Simulation summary

Task: estimate the r2SCAN+rVV10 result for the reaction N-Zr(NMe2)3* + N2H4 → N-Zr(NMe2)2(NHNH2)* + HNMe2 (co-reactant's ligand exchange; following N-H* + Zr(NMe2)4 → N-Zr(NMe2)3* + HNMe2; the grafted Zr is bonded to one NH and one NH2 of the surface) on β-Si3N4(0001) functionalized with 6.0 NH2 and 6.0 NH per square nanometer (simulation box cross-sectional area: 1.50 nm2) (remark: charges from the smooth valence density).
Answer: atoms-in-molecules (Bader) charge on the reacting zirconium in the activated complex 2.41 e and atoms-in-molecules (Bader) charge on the reacting hydrogen in the activated complex 0.49 e

Q: What does DFT (r2SCAN) give for an O atom (bonded to 1 In, 1 Ga and 1 Zn; 3.74 Å from the defect) at an O vacancy with one H 2.7 Å away (charge -1; as H on metal; the missing O was bonded to 2 In and 1 Ga; the metals nearest to the vacant site are In at 1.5 Å, Ga at 1.7 Å, In at 2.9 Å, Zn at 3.2 Å and In at 3.3 Å) in In-Ga-Zn oxide (amorphous, 3:1:1 metal atomic ratio) (remark: such values missed their lab check; a learned potential made the glass; metals trap two of the electrons, and in HSE06 such forms are almost never as stable as charge +1; includes a lasting rearrangement of the glass)?
A: The oxygen-17 quadrupolar coupling C_Q is 5.24 MHz and the EFG asymmetry parameter η is 0.87.

Task: estimate the harmonic transition-state theory on optB88-vdW//rev-vdW-DF2 result for the reaction Al(C2H5)* → Al* + C2H5* on Al/Ru-terminated RuAl(110) (remark: the same calculation in rev-vdW-DF2 missed its lab check on barriers).
Answer: log10 kf(200 °C) in s⁻¹ 2.9, log10 kf(300 °C) in s⁻¹ 4.5, log10 kf(400 °C) in s⁻¹ 5.6 and log10 kb (s⁻¹ per site, unit coverages) at 300 °C 8.0

Q: What does G0W0@ωB97X-D3(BJ)//ωB97X-D3(BJ) give for gaseous Ta(O)Me (name: methyloxotantalum) (remark: not checked against measurements; spin-contaminated)?
A: The EB of occupied level 7 (numbered from the HOMO, degenerate levels grouped) is 27.2 eV.

Task: estimate the r2SCAN on r2SCAN+rVV10 geometries result for a surface Hf atom (bonded to 5 O and F, and to Cl of the adsorbate; 3.4 Å below the adsorbate-free surface's top heavy atom) beside intact adsorbed AlCl3 on F/a-HfO2 at 6.7 F atoms nm⁻² (surface coverage 0.84 nm⁻²) (remark: one small patch, and a learned potential made the glass; the surface is metastable, as it has a lower form).
Answer: initial-state Bader charge of Hf (no core hole) 2.61 e and Bader atomic charge q(Hf) in the core-hole final state, hole charge counted 2.75 e

Q: What does r2SCAN+rVV10 give for the etch step *W + *OH + HCl(g) → *W-Cl + H2O(g) (HCl turning OH into H2O; once the site has reacted with 1 HCl) on clean m-WO3(001) (periodic surface cell, 1.08 nm² in area) (remark: not checked against measurements; no saddle was found; the barrier from the intact adsorbed state is unknown)?
A: The forward activation energy, relative to the initial state (IS) is 0.00 eV.

Task: estimate the DFT (PBEsol) result for the band of the Rh-C stretch of CH2 bonded to C and Rh (one mode per cell) at the reacting site after the step ZnEt2 → ZnEt* + Et* on bare Rh(111) (1.0 nm² cell) (remark: the product may have lower forms).
Answer: mean bond distance of the stretching bonds 2.075 Å

Task: estimate the DFT (r2SCAN) result for an O vacancy with added N near the interface of amorphous ZrO2 on amorphous Al2O3 (0.1 Å into the amorphous Al2O3 from interface 1) (remark: one site in one model; a metastable level in HSE06; the glass itself may hold the carrier; the same calculation in HSE06 missed its lab check).
Answer: +3/+2 CTL referenced to the VBM of amorphous ZrO2 0.16 eV